DFT results

crystal; space group; system; method; calculated optical absorption edge minus bandgap [eV]; real refractive index (589 nm); Δn at 589 nm
gamma-InSe; R3m; gap: G0W0, wavelength: 589, thickness: 500; an independent-particle absorption spectrum (r2SCAN+rVV10, shifted to G0W0's gap); 0.06; 2.90; 0.147
Cs5GeO3(NH)(NH2); C2/m, #12; gap: HSE06, wavelength: 589, thickness: 500; an independent-particle absorption spectrum (r2SCAN, shifted to HSE06's gap); 0.83; 1.79; 0.050
wurtzite magnesium telluride; -; gap: G0W0, wavelength: 589, thickness: 500; an independent-particle absorption spectrum (r2SCAN+rVV10, shifted to G0W0's gap); 0.02; 2.26; 0.017
Ba2YGaTe5; Cmc21, #36; gap: G0W0, wavelength: 589, thickness: 500; an independent-particle absorption spectrum (r2SCAN, shifted to G0W0's gap); 0.10; 2.86; 0.233
Nb9O21(AsO4); I-4, #82; gap: HSE06, wavelength: 589, thickness: 500; an independent-particle absorption spectrum (r2SCAN, shifted to HSE06's gap); 0.53; 2.25; 0.020